First-principles data

| Formula | Case | Method | Result |
|---|---|---|---|
| low quartz (silica) | Ir atom occupying a Si lattice site, charge +2, spin 1/2, about C2 symmetry | DD-PBE0 on HSE06 geometries | net spin on all the Ir atoms 0.51 electrons; net spin on all the O atoms 0.49 electrons; net spin on all the Si atoms 0.00 electrons |
| diamond cubic silicon | Ir substitutional, charge 0, spin 1/2, about C3v symmetry | hybrid DFT (HSE06) | net spin on all the Ir atoms 0.25 electrons; net spin on all the Si atoms 0.75 electrons |